An interstitial Zn atom (Zn_i) in diamond cubic Si (charge +1, spin 1/2, about Td symmetry, nucleus: Si with 4 Si at 2.36 Å, 7.08 Å from the atom with the most spin, mean of 4 alike) was studied in HSE (remark: probably depends on the cell's size; the isotropic part lacks core polarization), where its ²⁹Si HFC Axx (principal value of smallest magnitude) equals -2.46 MHz, its ²⁹Si principal hyperfine coupling constant (intermediate in magnitude) equals -2.48 MHz and its largest-magnitude principal component of A(²⁹Si) equals -2.48 MHz.